Simulation summary

We ran PBEsol on Mg3In3Ge2 (Pm) and found that its electronic DOS in a window of about ±0.4 eV centered on the Fermi energy is 0.382 states/eV per atom.

When Ba3SrBiSb (Pmmm, No. 47) ((2,2) superlattice) is calculated with optB88-vdW, the electronic DOS in a window of about ±0.4 eV centered on the Fermi energy is 0.438 states/eV per atom, the modulus of rigidity (Hill average) is 14.81 GPa and the aggregate Young's modulus Y (VRH) is 37.23 GPa.